Relaxed structures from a DFT study of these cases, among others:
- the reaction 1/2 O2(g) → O(surface) on initially bare Ru(0001), after adsorbing 1.3 O per nm²
- the reaction O(g) → O(surface) on initially bare Ru(0001), after adsorbing 1.3 O per nm²
- the reaction H2O(g) → O(surface) + H2(g) on initially bare Ru(0001), after adsorbing 1.3 O per nm²
- the removal of one surface atom as Ru(g) on initially bare Ru(0001), after adsorbing 1.3 O per nm²
- the removal of one surface atom as Ru(g) on bare Ru(0001)
- the reaction 1/2 O2(g) → O(surface) on initially bare Ru(0001), after adsorbing 4.0 O per nm²
- the reaction O(g) → O(surface) on initially bare Ru(0001), after adsorbing 4.0 O per nm²
- the reaction H2O(g) → O(surface) + H2(g) on initially bare Ru(0001), after adsorbing 4.0 O per nm²

They can include metastable forms and reference structures, such as a clean host or a free molecule. Learned potentials proposed many of the starting structures, and made any amorphous part.

The surface at one coverage (ORu60), relaxed in r2SCAN+rVV10 with the first 24 atoms held:
61
Lattice="9.3427 0 0 -4.6713 8.091 0 0 0 28" pbc="T T F"
Ru 3.114 0 2
Ru 7.786 0 2
Ru 0.779 1.349 2
Ru 5.45 1.349 2
Ru -1.557 2.697 2
Ru 3.114 2.697 2
Ru 0.779 4.045 2
Ru 5.45 4.045 2
Ru -1.557 5.394 2
Ru 3.114 5.394 2
Ru -3.893 6.742 2
Ru 0.779 6.742 2
Ru 1.557 0 4.126
Ru 6.229 0 4.126
Ru -0.779 1.349 4.126
Ru 3.893 1.349 4.126
Ru 1.557 2.697 4.126
Ru 6.229 2.697 4.126
Ru -0.779 4.045 4.126
Ru 3.893 4.045 4.126
Ru -3.114 5.394 4.126
Ru 1.557 5.394 4.126
Ru -0.779 6.742 4.126
Ru 3.893 6.742 4.126
Ru 3.115 0.001 6.249
Ru 0.776 1.349 6.242
Ru 5.449 1.348 6.249
Ru 3.115 2.696 6.249
Ru 5.451 4.048 6.242
Ru 0.78 6.741 6.242
Ru 7.78 2.698 6.256
Ru 0.78 4.04 6.256
Ru -1.554 5.398 6.256
Ru 3.118 5.39 6.256
Ru -3.891 6.748 6.256
Ru 3.109 8.09 6.256
Ru 3.893 1.348 8.347
Ru 6.224 0.012 8.41
Ru 8.558 1.349 8.388
Ru 1.57 2.7 8.41
Ru 6.224 2.685 8.411
Ru -0.779 4.046 8.396
Ru 3.884 4.035 8.41
Ru -3.111 5.4 8.389
Ru 1.56 5.388 8.389
Ru 3.893 6.743 8.396
Ru -0.787 6.752 8.411
Ru -3.102 8.089 8.411
Ru 0.712 1.35 10.43
Ru 5.483 4.103 10.429
Ru 0.813 6.685 10.43
Ru 7.768 0.029 10.451
Ru 5.548 1.349 10.513
Ru 7.769 2.668 10.451
Ru 3.065 2.782 10.513
Ru 0.813 4.045 10.451
Ru -1.572 5.425 10.451
Ru 3.098 5.365 10.451
Ru -3.858 6.744 10.451
Ru -1.604 8.009 10.513
O 3.895 1.352 11.608

The surface at one coverage (O3Ru60), relaxed in r2SCAN+rVV10 with the first 24 atoms held:
63
Lattice="9.3427 0 0 -4.6713 8.091 0 0 0 28" pbc="T T F"
Ru 3.114 0 2
Ru 7.786 0 2
Ru 0.779 1.349 2
Ru 5.45 1.349 2
Ru -1.557 2.697 2
Ru 3.114 2.697 2
Ru 0.779 4.045 2
Ru 5.45 4.045 2
Ru -1.557 5.394 2
Ru 3.114 5.394 2
Ru -3.893 6.742 2
Ru 0.779 6.742 2
Ru 1.557 0 4.126
Ru 6.229 0 4.126
Ru -0.779 1.349 4.126
Ru 3.893 1.349 4.126
Ru 1.557 2.697 4.126
Ru 6.229 2.697 4.126
Ru -0.779 4.045 4.126
Ru 3.893 4.045 4.126
Ru -3.114 5.394 4.126
Ru 1.557 5.394 4.126
Ru -0.779 6.742 4.126
Ru 3.893 6.742 4.126
Ru 7.786 0.001 6.221
Ru 3.115 2.698 6.221
Ru -1.557 5.395 6.221
Ru 3.116 0 6.253
Ru 5.449 1.347 6.253
Ru 0.777 1.35 6.253
Ru -1.555 2.697 6.253
Ru 0.777 4.044 6.253
Ru 5.448 4.047 6.253
Ru 3.116 5.394 6.253
Ru 0.777 6.744 6.253
Ru 5.449 6.741 6.253
Ru 1.557 0 8.356
Ru 6.205 0 8.417
Ru 3.905 1.328 8.417
Ru -0.766 1.371 8.418
Ru 1.533 2.697 8.417
Ru 6.228 2.697 8.356
Ru -0.767 4.025 8.417
Ru 3.905 4.067 8.418
Ru 1.557 5.394 8.356
Ru 6.205 5.394 8.417
Ru 3.905 6.722 8.417
Ru -0.766 6.764 8.418
Ru 7.786 0 10.409
Ru 3.115 2.697 10.409
Ru -1.557 5.394 10.409
Ru 3.211 0.001 10.508
Ru 5.403 1.267 10.508
Ru 0.731 1.432 10.508
Ru -1.461 2.698 10.508
Ru 0.732 3.964 10.508
Ru 5.402 4.129 10.508
Ru 3.211 5.395 10.508
Ru 5.403 6.661 10.508
Ru 0.731 6.826 10.508
O 1.557 0.001 11.633
O 6.229 2.698 11.633
O 1.557 5.395 11.633

The surface at one coverage (O4Ru60), relaxed in r2SCAN+rVV10 with the first 24 atoms held:
64
Lattice="9.3427 0 0 -4.6713 8.091 0 0 0 28" pbc="T T F"
Ru 3.114 0 2
Ru 7.786 0 2
Ru 0.779 1.349 2
Ru 5.45 1.349 2
Ru -1.557 2.697 2
Ru 3.114 2.697 2
Ru 0.779 4.045 2
Ru 5.45 4.045 2
Ru -1.557 5.394 2
Ru 3.114 5.394 2
Ru -3.893 6.742 2
Ru 0.779 6.742 2
Ru 1.557 0 4.126
Ru 6.229 0 4.126
Ru -0.779 1.349 4.126
Ru 3.893 1.349 4.126
Ru 1.557 2.697 4.126
Ru 6.229 2.697 4.126
Ru -0.779 4.045 4.126
Ru 3.893 4.045 4.126
Ru -3.114 5.394 4.126
Ru 1.557 5.394 4.126
Ru -0.779 6.742 4.126
Ru 3.893 6.742 4.126
Ru 7.783 0 6.218
Ru 0.777 1.348 6.248
Ru 3.117 2.695 6.226
Ru 5.452 4.047 6.248
Ru -1.554 5.397 6.218
Ru 0.779 6.743 6.23
Ru 5.45 1.346 6.253
Ru -1.557 2.697 6.259
Ru 0.782 4.038 6.256
Ru 3.12 5.388 6.256
Ru -3.893 6.743 6.258
Ru -1.554 8.09 6.253
Ru 1.556 5.396 8.348
Ru 6.205 0.001 8.417
Ru 3.904 1.329 8.387
Ru -0.772 1.365 8.405
Ru 1.545 2.698 8.421
Ru 6.226 2.683 8.375
Ru -0.766 4.027 8.41
Ru 3.899 4.058 8.421
Ru 6.212 5.397 8.404
Ru 3.903 6.722 8.41
Ru -0.767 6.765 8.417
Ru -3.102 8.086 8.374
Ru 7.771 0.01 10.404
Ru -1.558 5.413 10.404
Ru 0.702 1.415 10.499
Ru -1.453 2.706 10.502
Ru 3.104 2.715 10.475
Ru 0.738 3.959 10.5
Ru 5.431 4.146 10.499
Ru 3.21 5.386 10.5
Ru 5.391 6.658 10.501
Ru 0.756 6.784 10.496
Ru 5.457 1.289 10.552
Ru -1.507 8.055 10.552
O 1.567 5.377 11.637
O 3.846 1.43 11.749
O 6.295 2.771 11.654
O -3.21 8.071 11.654

The surface at one coverage (O6Ru60), relaxed in r2SCAN+rVV10 with the first 24 atoms held:
66
Lattice="9.3427 0 0 -4.6713 8.091 0 0 0 28" pbc="T T F"
Ru 3.114 0 2
Ru 7.786 0 2
Ru 0.779 1.349 2
Ru 5.45 1.349 2
Ru -1.557 2.697 2
Ru 3.114 2.697 2
Ru 0.779 4.045 2
Ru 5.45 4.045 2
Ru -1.557 5.394 2
Ru 3.114 5.394 2
Ru -3.893 6.742 2
Ru 0.779 6.742 2
Ru 1.557 0 4.126
Ru 6.229 0 4.126
Ru -0.779 1.349 4.126
Ru 3.893 1.349 4.126
Ru 1.557 2.697 4.126
Ru 6.229 2.697 4.126
Ru -0.779 4.045 4.126
Ru 3.893 4.045 4.126
Ru -3.114 5.394 4.126
Ru 1.557 5.394 4.126
Ru -0.779 6.742 4.126
Ru 3.893 6.742 4.126
Ru 7.787 -0.001 6.222
Ru 0.78 1.348 6.222
Ru 3.116 2.696 6.222
Ru 5.451 4.045 6.222
Ru -1.556 5.393 6.222
Ru 0.78 6.742 6.222
Ru 5.453 1.343 6.26
Ru -1.554 2.692 6.26
Ru 0.782 4.04 6.26
Ru 3.117 5.389 6.26
Ru -3.89 6.737 6.26
Ru -1.554 8.086 6.26
Ru 6.226 0.005 8.41
Ru 3.9 1.335 8.381
Ru -0.781 1.354 8.41
Ru 1.555 2.702 8.41
Ru 6.236 2.684 8.381
Ru -0.771 4.032 8.381
Ru 3.891 4.051 8.41
Ru -3.116 5.399 8.41
Ru 1.564 5.381 8.381
Ru -0.781 6.748 8.41
Ru 3.9 6.729 8.381
Ru -3.107 8.078 8.381
Ru 7.758 0.05 10.478
Ru 5.476 1.304 10.537
Ru 0.751 1.398 10.478
Ru -1.531 2.652 10.537
Ru 3.087 2.747 10.478
Ru 0.805 4.001 10.537
Ru 5.422 4.095 10.478
Ru 3.141 5.349 10.536
Ru -1.585 5.444 10.478
Ru -3.866 6.698 10.537
Ru 0.751 6.792 10.478
Ru -1.531 8.047 10.537
O 1.525 0.056 11.7
O 3.861 1.405 11.7
O 6.196 2.753 11.7
O -0.811 4.101 11.7
O 1.525 5.45 11.7
O 3.861 6.799 11.7

The surface at one coverage (O9Ru60), relaxed in r2SCAN+rVV10 with the first 24 atoms held:
69
Lattice="9.3427 0 0 -4.6713 8.091 0 0 0 28" pbc="T T F"
Ru 3.114 0 2
Ru 7.786 0 2
Ru 0.779 1.349 2
Ru 5.45 1.349 2
Ru -1.557 2.697 2
Ru 3.114 2.697 2
Ru 0.779 4.045 2
Ru 5.45 4.045 2
Ru -1.557 5.394 2
Ru 3.114 5.394 2
Ru -3.893 6.742 2
Ru 0.779 6.742 2
Ru 1.557 0 4.126
Ru 6.229 0 4.126
Ru -0.779 1.349 4.126
Ru 3.893 1.349 4.126
Ru 1.557 2.697 4.126
Ru 6.229 2.697 4.126
Ru -0.779 4.045 4.126
Ru 3.893 4.045 4.126
Ru -3.114 5.394 4.126
Ru 1.557 5.394 4.126
Ru -0.779 6.742 4.126
Ru 3.893 6.742 4.126
Ru 3.109 0.001 6.225
Ru 0.782 1.345 6.224
Ru 5.453 1.353 6.224
Ru 7.781 2.698 6.225
Ru 5.453 4.042 6.224
Ru 0.782 4.05 6.224
Ru 3.109 5.395 6.225
Ru -3.89 6.747 6.225
Ru 0.782 6.739 6.224
Ru 7.785 0 6.274
Ru 3.114 2.697 6.274
Ru -1.557 5.394 6.274
Ru 1.557 0 8.421
Ru 6.23 0.001 8.377
Ru -0.779 1.348 8.377
Ru 3.893 1.35 8.377
Ru 1.559 2.698 8.376
Ru 6.229 2.697 8.421
Ru -0.778 4.047 8.377
Ru 3.892 4.045 8.377
Ru -3.113 5.395 8.376
Ru 1.557 5.394 8.421
Ru -0.779 6.742 8.377
Ru 3.893 6.744 8.377
Ru 3.086 0.001 10.531
Ru 0.793 1.324 10.531
Ru 5.464 1.374 10.532
Ru 7.757 2.698 10.531
Ru 5.463 4.021 10.531
Ru 0.792 4.072 10.532
Ru 3.086 5.395 10.531
Ru 0.792 6.718 10.531
Ru -3.879 6.769 10.532
Ru 7.785 0 10.56
Ru 3.114 2.697 10.56
Ru -1.557 5.394 10.56
O 6.216 0 11.748
O 3.898 1.339 11.748
O -0.773 1.359 11.747
O 1.545 2.697 11.747
O -0.773 4.036 11.749
O 3.898 4.057 11.748
O 6.216 5.394 11.747
O 3.898 6.733 11.749
O -0.773 6.754 11.748

The surface at one coverage (O12Ru60), relaxed in r2SCAN+rVV10 with the first 24 atoms held:
72
Lattice="9.3427 0 0 -4.6713 8.091 0 0 0 28" pbc="T T F"
Ru 3.114 0 2
Ru 7.786 0 2
Ru 0.779 1.349 2
Ru 5.45 1.349 2
Ru -1.557 2.697 2
Ru 3.114 2.697 2
Ru 0.779 4.045 2
Ru 5.45 4.045 2
Ru -1.557 5.394 2
Ru 3.114 5.394 2
Ru -3.893 6.742 2
Ru 0.779 6.742 2
Ru 1.557 0 4.126
Ru 6.229 0 4.126
Ru -0.779 1.349 4.126
Ru 3.893 1.349 4.126
Ru 1.557 2.697 4.126
Ru 6.229 2.697 4.126
Ru -0.779 4.045 4.126
Ru 3.893 4.045 4.126
Ru -3.114 5.394 4.126
Ru 1.557 5.394 4.126
Ru -0.779 6.742 4.126
Ru 3.893 6.742 4.126
Ru 3.114 0 6.236
Ru 7.786 0 6.236
Ru 0.779 1.349 6.236
Ru 5.45 1.349 6.236
Ru -1.557 2.697 6.236
Ru 3.114 2.697 6.236
Ru 0.779 4.046 6.236
Ru 5.45 4.046 6.236
Ru -1.557 5.394 6.236
Ru 3.114 5.394 6.236
Ru -3.893 6.743 6.236
Ru 0.779 6.743 6.236
Ru 1.558 0.001 8.374
Ru 6.229 0.001 8.374
Ru -0.778 1.35 8.374
Ru 3.893 1.35 8.374
Ru 1.558 2.698 8.374
Ru 6.229 2.698 8.374
Ru -0.778 4.047 8.374
Ru 3.893 4.047 8.374
Ru -3.114 5.395 8.374
Ru 1.558 5.395 8.374
Ru -0.778 6.744 8.374
Ru 3.893 6.744 8.374
Ru 3.114 0 10.581
Ru 7.785 0 10.581
Ru 0.779 1.348 10.581
Ru 5.45 1.348 10.581
Ru -1.557 2.697 10.581
Ru 3.114 2.697 10.581
Ru 0.778 4.045 10.581
Ru 5.45 4.046 10.581
Ru -1.557 5.394 10.581
Ru 3.114 5.394 10.581
Ru -3.893 6.743 10.581
Ru 0.778 6.743 10.581
O 1.557 0 11.776
O 6.228 0 11.776
O -0.779 1.349 11.776
O 3.893 1.349 11.776
O 1.557 2.697 11.775
O 6.228 2.697 11.776
O -0.779 4.046 11.776
O 3.893 4.046 11.775
O -3.115 5.394 11.776
O 1.557 5.394 11.776
O -0.779 6.743 11.776
O 3.893 6.743 11.775

The surface at one coverage (O18Ru60), relaxed in r2SCAN+rVV10 with the first 24 atoms held:
78
Lattice="9.3427 0 0 -4.6713 8.091 0 0 0 28" pbc="T T F"
Ru 3.114 0 2
Ru 7.786 0 2
Ru 0.779 1.349 2
Ru 5.45 1.349 2
Ru -1.557 2.697 2
Ru 3.114 2.697 2
Ru 0.779 4.045 2
Ru 5.45 4.045 2
Ru -1.557 5.394 2
Ru 3.114 5.394 2
Ru -3.893 6.742 2
Ru 0.779 6.742 2
Ru 1.557 0 4.126
Ru 6.229 0 4.126
Ru -0.779 1.349 4.126
Ru 3.893 1.349 4.126
Ru 1.557 2.697 4.126
Ru 6.229 2.697 4.126
Ru -0.779 4.045 4.126
Ru 3.893 4.045 4.126
Ru -3.114 5.394 4.126
Ru 1.557 5.394 4.126
Ru -0.779 6.742 4.126
Ru 3.893 6.742 4.126
Ru 3.125 0.009 6.215
Ru 5.45 1.348 6.227
Ru 3.125 2.688 6.216
Ru 7.777 2.703 6.211
Ru 0.782 4.027 6.238
Ru 5.435 4.061 6.237
Ru -1.556 5.408 6.244
Ru 3.115 5.38 6.244
Ru 0.764 6.727 6.237
Ru -3.889 6.761 6.239
Ru 3.106 8.086 6.211
Ru 0.786 1.349 6.255
Ru 3.997 1.349 8.349
Ru 6.27 2.702 8.324
Ru 1.598 8.087 8.324
Ru -0.765 1.349 8.392
Ru 1.46 2.714 8.393
Ru -0.775 4.054 8.409
Ru 3.94 4.098 8.374
Ru 1.505 5.434 8.42
Ru 6.177 5.355 8.42
Ru -0.732 6.691 8.374
Ru 3.896 6.735 8.41
Ru -3.211 8.076 8.393
O 3.116 2.705 9.53
O -1.557 8.084 9.53
Ru 6.873 1.349 10.479
Ru 9.23 0.031 10.579
Ru -0.113 2.667 10.58
Ru 6.9 4.052 10.582
Ru -0.038 5.414 10.615
Ru 4.633 5.376 10.615
Ru 2.229 6.737 10.582
Ru 2.231 4.063 10.785
Ru -2.441 6.725 10.786
O 6.062 0.036 11.654
O 6.062 2.662 11.654
O 3.627 1.349 11.781
O 8.382 1.349 11.756
O -0.885 4.041 11.777
O 3.787 6.748 11.777
O 1.34 0.026 11.893
O 1.34 2.672 11.894
O 3.865 4.06 11.86
O 6.132 5.325 11.878
O 1.461 5.463 11.877
O -0.806 6.729 11.86
Ru 4.575 0.134 12.907
Ru 4.575 2.564 12.906
Ru 1.758 1.349 13.258
O 2.96 0.038 13.875
O 2.96 2.66 13.875
O 5.447 1.349 14.085
O 0.524 1.349 14.358
